Formula; System; Theory; Remark; In 3d core-level binding energy shift relative to the In average in the defect-free film [eV]
InGaZnO4 with an amorphous structure; "In atom (neighbours O at 2.10, 2.20, 2.23, 2.24 and 2.41 Å; H at 1.80 Å; nearest metal Zn at 3.09 Å; 1.8 Å from the defect) at an O vacancy holding one H (charge -1; as H on metal; the missing O was bonded to 3 In and 1 Ga; nearest metals Ga at 1.5 Å, Zn at 1.9 Å, Ga at 2.2 Å, Zn at 3.2 Å and Ga at 3.3 Å)"; r2SCAN ΔSCF; "not checked against measurements; a learned potential made the glass; metals trap two of the electrons, and in HSE06 such forms are almost never as stable as charge +1; without the cell's charged background, about 0.2 eV higher per unit of positive charge"; -0.29